DFT results

Task: estimate the derived from HSE06, and from the study of a defect (r2SCAN, against HSE06's band edges) result for H in an interstitial position in ordered Mg0.5Zn0.5O [Pna21].
Answer: E_form(H⁺) at the H donor level 2.50 eV

Task: estimate the derived from HSE06, and from the study of a defect (r2SCAN, against HSE06's band edges) result for interstitial H in Ga3O4F [Pnnm].
Answer: E_form(H⁺) at the H donor level 1.73 eV